{"formula": "monoclinic hafnium oxide", "sg": "No. 14", "case": "C interstitial, total magnetization (μB): 1 for q = +1, 0 for q = 0", "xc": "HSE06 hybrid DFT", "remark": "the host also self-traps holes; such energies were too low in their lab check", "classical (Franck-Condon) emission energy for radiative hole capture at charge 0 [eV]": 2.18, "E_abs for hole photoemission to the valence band from q = +1 (vertical) [eV]": 5.18}
{"formula": "alpha-quartz SiO2", "sg": "P3221", "case": "S on O's site, net spin 0 μB at charge +2 and 1 μB at charge +1", "xc": "HISS", "remark": "it has rearranged away from the named sites; the same atoms are lower as another defect; a lower electronic state was found; such values missed their lab check", "Eem for electron capture at q = +2 (vertical, if radiative) [eV]": 4.33, "E_abs for hole photoemission to the valence band from q = +2 (vertical) [eV]": 4.65}